Within revPBE, the (100) facet of TiO2(B) (thickness t = 11.6 Å) is found to have an electron affinity of 4.5 eV. As measured, TiO2 (phase not stated) has an electron affinity of 4.2 eV (approximate, solar cell photoanode).
Within HSE06, the (010) facet of MgGeP2 in Pna21, no. 33 (thickness t = 4.1 Å) is found to have an electron affinity of 3.9 eV.
Within rev-vdW-DF2, the (001) facet of monoclinic InGaO3 in C2/m, no. 12 (thickness t = 11.8 Å) is found to have an electron affinity of 6.2 eV.
The (11-20) facet of ScAlN2 in P3m1, no. 156 (thickness t = 6.7 Å) was studied in PBE, where its electron affinity equals 2.2 eV.